First-principles data

crystal  symmetry  theory  calculated band-gap energy (incl. SOC) [eV]
Li₂AuSb  No. 216  r2SCAN meta-GGA  0.00